Simulation summary

formula & symmetry & case & theory & remark & result \\
\hline
Cu$_{2}$Nb & P6/mmm & hafnium-for-niobium substitution, 1/12 substitution & rMS-RPBEl & doubtful & density of states within about 0.4 eV of the Fermi level 0.302 states/eV per atom \\
V$_{2}$CS$_{2}$ & P$\bar{3}$m1 & neutral vacancy on the carbon sublattice, vs. pure elements, 35 atoms/cell & rVV10 & - & formation energy 1.39 eV \\
BeTlSbCl6 & P3 & sheet, 2 layers & DFT-LDA & - & hole mass (harmonic mean over directions) 3.920 m_e \\
AuCu5Sn6 & R-3 & As substituting for Sn, 1 in 12 & r2SCAN+SOC & doubtful: it includes the strain energy of another functional's geometry & substitution energy 0.25 eV \\
Ca2Pd3Au & R-3m & neutral Ca vacancy, 24-atom cell & LAK & - & density of states within about 0.4 eV of the Fermi level 0.397 states/eV per atom \\
Ag$_{3}$AsO$_{4}$ & P$\bar{4}$3n & sodium-for-arsenic substitution, 1/4 substitution & r2SCAN meta-GGA & - & substitution energy 5.29 eV \\
PNO & P3$_{2}$ & silicon-for-phosphorus substitution, 1/18 substitution & SevenNet-0+D3(BJ) (machine-learned potential) & - & substitution energy -0.71 eV \\
Ru$_{5}$Nb$_{2}$Ta (100) & Pbam & t$_{film}$ = 8.1 Å & DFT-LDA & - & work function 4.13 eV \\
tetragonal antiperovskite Li$_{2}$HOCl & - & - & HSE06+D3(BJ) & - & computed smallest direct gap 7.170 eV \\
Ru$_{4}$MnV$_{5}$ & P4/mmm & - & HSE12s & - & density of states within about 0.2 eV of the Fermi level 0.992 states/eV per atom \\
RuYKH$_{6}$ & F$\bar{4}$3m & neutral oxygen interstitial, 36-site supercell & r2SCAN meta-GGA & - & largest shift of a host atom 1.138 Å \\
Co$_{5}$Ti (100) & Cmmm & t$_{film}$ = 7.0 Å & r2SCAN meta-GGA & doubtful & surface energy 2.48 J/m² \\
AlCr & Fd$\bar{3}$m & manganese-for-chromium substitution, 1/16 substitution & mBEEF & doubtful: the moment doesn't fit the electron count, so bands are partly filled on this k-mesh & net spin moment of the cell 0.823 μB; largest spin moment on one atom 3.388 μB \\
PtPdTe3Se & - & sheet & BEEF-vdW & - & density of states within about 0.4 eV of the Fermi level 0.501 states/eV per atom \\
SnV$_{2}$ (101) & I4/mmm & t$_{film}$ = 6.1 Å & r2SCAN meta-GGA & - & work function 3.55 eV \\
Ti$_{4}$Sr$_{5}$BaO$_{14}$ & Cmmm & - & SevenNet-0 (machine-learned potential) & - & volume 13.5 Å³ per atom \\
Sn$_{3}$Au$_{2}$ (0001) & P6$_{3}$/mmc & t$_{film}$ = 13.1 Å & SG4 & doubtful & density of states within about 0.2 eV of the Fermi level 0.530 states/eV per atom \\
GaZnTi & P$\bar{6}$m2 & - & GGA-PBEsol & - & bulk modulus 125 GPa \\
TaTi$_{3}$C & C2/m & silicon-for-carbon substitution, 1/6 substitution & GGA-PBEsol & - & density of states within about 0.4 eV of the Fermi level 1.049 states/eV per atom \\
Al$_{3}$Fe$_{2}$Mn & P2/m & - & GGA-PBEsol & doubtful: the cells may differ in a second way, such as a distortion that only some of them made, so their differences needn't come from the stated change & lattice constant a 4.031 Å; lattice constant b 2.907 Å; lattice constant c 6.323 Å \\
NaKRb$_{2}$Cs$_{8}$As$_{4}$ & Imm2 & - & GGA-PBEsol & - & density 3.898 g/cm³; mean distance to the nearest neighbour 3.550 Å; lattice constant a 5.872 Å; lattice constant b 22.73 Å; lattice constant c 10.19 Å; mean distance from K to its 3 nearest neighbours 3.470 Å \\
SnCu$_{8}$ & I4/mmm & - & WC & doubtful: it includes the strain energy of another functional's geometry & formation energy 0.03 eV per atom \\
GaNi$_{2}$Y & - & (11$\bar{2}$0) slab, thickness t ≈ 12 Å (ordered-cell indices), In substitution at the outermost Ga sites & r2SCAN meta-GGA & - & work function 4.32 eV \\
AlGa$_{2}$Ca$_{4}$ (0001) & R$\bar{3}$m & t$_{film}$ = 16.7 Å & r2SCAN meta-GGA & - & work function 2.39 eV \\
MgYPt2Si2 & P-3m1 & (11-20) surface, 4.2 Å film & GGA-PBEsol & - & work function 4.24 eV \\
Ge$_{2}$Bi$_{2}$S$_{2}$Te$_{3}$ & R3m & arsenic-for-tellurium substitution (next to 3 Ge), dopant: As, 8.33% & r2SCAN+rVV10 & - & lattice constant a 4.095 Å; lattice constant c 51.70 Å; mean distance from the doped site to its 3 nearest neighbours 2.559 Å; change in volume per atom -1.665 % \\
SnCoFeTi (110) & F$\bar{4}$3m & t$_{film}$ = 6.3 Å & SOGGA & - & net magnetic moment 0.42 μB per atom \\
Er$_{2}$Ba$_{3}$O$_{5}$Cl$_{2}$ & I4/mmm & neutral vacancy on the barium sublattice (12-fold site), 24-site supercell & HSE06 hybrid DFT & - & computed widest gap near the Fermi level 4.005 eV; computed gap between filled and empty levels 0.334 eV; net spin moment of the cell 14 μB; largest spin moment on one atom 3.114 μB \\
Ta9Mo & C2/m & - & MACE-MPA-0 (machine-learned potential) & - & elastic Debye temperature 206.1 K \\
Mg2YPd4Al & R-3m & (10-10) surface, 6.5 Å film & r2SCAN meta-GGA & - & surface energy 1.33 J/m² \\
Co2Pt6Cu5Ni3 & C2 & - & GGA-PBEsol & doubtful: it relaxed to a cell whose proportions differ from the given one's by over 8% & density of states within about 0.4 eV of the Fermi level 1.111 states/eV per atom; spin polarisation near the Fermi level -41.75 %; largest spin moment on one atom 1.840 μB; energy of mixing from CoPt3Ni4 and CoPt3Cu4 in the Imm2 structure 6.609 meV/atom \\
ZnLaAsN (11$\bar{2}$0) & P6$_{3}$mc & t$_{film}$ = 4.0 Å & PET-OMAD-S (machine-learned potential) & - & surface energy 0.71 J/m² \\